DFT results

r²SCAN predicts that OsSeS (#31) has a net magnetization of 0.00 Bohr magnetons per atom. r2SCAN+rVV10 predicts that TlNaCO₃ (#12) has an average volume per atom of 13.7 Å3/atom. r2SCAN with spin-orbit coupling gives HgGeTe5 (I-4) a valley splitting at the valence band maximum (r2SCAN) of 0.000 meV. PBEsol gives Mg2Pt5Zn3 (Pmmm) a net magnetization of 0.00 Bohr magnetons per atom. HSE06 gives LiCuTa2O6 (R3) an average volume per atom of 10.8 Å3/atom. r²SCAN predicts that CrSiB (#63) has an enthalpy of formation of -0.19 eV per atom. r2SCAN+rVV10 gives Pb₂SiSe₄ (#62) (remark: without LO-TO splitting) a highest-frequency Γ mode without LO–TO splitting of 453 1/cm. DD-r2SCANH with spin-orbit coupling predicts that WSrBa₂O₆ (#148) has a minimum direct energy gap less the fundamental gap with the dielectric-dependent hybrid DD-r²SCANH of 0.00 eV. r²SCAN gives KBF₄ (#121) a shear modulus of elasticity of 6.9 GPa and a Young modulus of 18.4 GPa. r2SCAN+rVV10 gives Tl₅TaHfTe (#129) an average volume per atom of 26.5 Å3/atom. DD-r2SCANH with spin-orbit coupling predicts that TlAuSe₂O₈ (#12) has a minimum direct energy gap less the fundamental gap with the dielectric-dependent hybrid DD-r²SCANH of 0.11 eV. PBEsol predicts that Ti2SnB2 (P-6m2) has an enthalpy of formation of -0.85 eV per atom. a sum over the Fermi surface (r2SCAN on LDA's structure, without spin-orbit coupling) predicts that Rh₃Ge₄ (#88) has a resistivity × electron MFP, worst axis of 28.6 10⁻¹⁶ Ω m² and a transport spin polarisation P_t (negative for minority spin) of 0.0 %. r²SCAN predicts that OsLa₄Br₄ (#15) has a net magnetization of 0.00 Bohr magnetons per atom. r2SCAN with spin-orbit coupling gives PtNa₂H₆ (#225) a r2SCAN spin splitting at the valence band maximum of 0.000 meV, a Rashba spin-orbit coupling strength at the top of the valence band in r2SCAN of 0.00 eV Å, a spin splitting at the bottom of the conduction band with the r2SCAN meta-GGA of 0.000 meV, a r²SCAN conduction-band-edge Rashba constant of 0.00 eV Å and a valley splitting at the valence band maximum (r2SCAN) of 0.000 meV. PBEsol, quasi-harmonic to first order predicts that AlRu₂Sc (#225) has a direction-averaged linear CTE at 300 K from PBEsol of 9.3 ppm/°C, a mean linear CTE (300–1000 K, PBEsol) of 10.1 ppm/°C, a PBEsol Grüneisen parameter γ at 300 K of 1.85 and a PBEsol thermal pressure coefficient at 300 K of 4.99 MPa/K.